We ran optB88-vdW//rev-vdW-DF2 on the surface reaction CH₃C* → CH₃* + C* on NiSi(010) with a mixed nickel/silicon termination (axes b < a < c) (remark: the same calculation in rev-vdW-DF2 missed its lab check; the barrier may be too low, as DFT didn't follow the whole path) and found that its activation energy from the adsorbed reactant is 1.36 eV. When the dissociation of adsorbed Ru(CH₂CHCHCH₂)(CO)₃ into adsorbed Ru(CH₂CHCHCH)(CO)₃ and H on CO-precovered Ru(0001) (7.5 CO per nm²) (surface cell area 1.59 nm²) is calculated with rev-vdW-DF2 (remark: this method missed its lab check on clean surfaces' barriers), the activation energy from the adsorbed reactant is 0.88 eV and the transition-state energy relative to the gas-phase reactant is -2.27 eV.